DFT results

DFT-HSE06 run on CaZnIn5 [P4/mmm] finished: computed bandgap = 0.00 eV
DFT-PBEsol run on KLuO2 [R-3m] finished: static k value = 14.3
PET-OMat-S (machine-learned potential) run on Cu2HgBrCl2I [P1], +0.8% biaxial strain in the (001) plane (remark: without LO-TO splitting) finished: highest Γ-point phonon frequency = 221 cm⁻¹
HSE06+BSE run on scheelite-type SrMoO4 [I41/a], +1.5% biaxial strain in the (001) plane finished: binding energy E_b of the lowest-energy direct exciton = 1.777 eV, E_opt (first bright exciton) = 3.813 eV, refractive index at 589 nm including excitonic effects = 2.014 [expt.: unstrained SrMoO4 (I41/a): refractive index 1.91 (at 589 nm)]